LuBiO4 in P2/m was studied in r2SCAN+rVV10, where its formation energy equals -1.97 eV per atom.
Within r2SCAN+rVV10, γ-LiBO2 is found to have a formation energy of -2.60 eV per atom. Experiment gives LiBO2 (P21/c) a formation enthalpy of -246.7 kcal/mol (298 K).
Within DFT (r2SCAN), AcRh2Ge2 in I4/mmm is found to have a formation energy of -0.91 eV per atom.
Within r2SCAN+rVV10, LiTl2AlF6 in Fm-3m is found to have a formation energy of -3.00 eV per atom.